Computed values

GGA-PBE run on ordered Hf0.5Zr0.5O2 in P21/c finished: theoretical density = 7.168 g cm⁻³, mean distance to the closest neighbouring atom = 2.097 Å, a-axis lattice constant = 5.861 Å, lattice parameter b = 4.881 Å, c lattice constant = 5.860 Å, angle β between the conventional lattice vectors a and c = 112.7 °
GGA-PBE run on TiNbNi2Si4 in P2/m finished: theoretical density = 5.598 g cm⁻³, mean distance to the closest neighbouring atom = 2.443 Å, a-axis lattice constant = 4.476 Å, lattice parameter b = 3.488 Å, c lattice constant = 7.040 Å, angle β between the conventional lattice vectors a and c = 90.32 °
GGA-PBE run on SrHg in Pm-3m finished: theoretical density = 7.370 g cm⁻³, mean distance to the closest neighbouring atom = 3.481 Å, a-axis lattice constant = 4.019 Å, average Sr-site bond length (8 nearest neighbors) = 3.481 Å; vs experiment: a = 3.93 Å (CsCl type)
r2SCAN+rVV10 run on CdSnSe2 in P4mm finished: theoretical density = 5.935 g cm⁻³, mean distance to the closest neighbouring atom = 2.742 Å, a-axis lattice constant = 5.213 Å, c lattice constant = 4.006 Å, average Se-site bond length (4 nearest neighbors) = 2.800 Å